harmonic transition-state theory on RPBE//rev-vdW-DF2 gives HCHO(ads) → CH₂(ads) + O(ads) on Rh(111) at a CO precoverage of 9.9 nm⁻² (cell cross-section 1.01 nm^2) a log10 of the reverse reaction rate per site in s⁻¹ at unit coverages and 300 °C of 2.0 and a log10 of the reactive sticking probability at 300 °C, assuming no blocking by the layer of -22.6.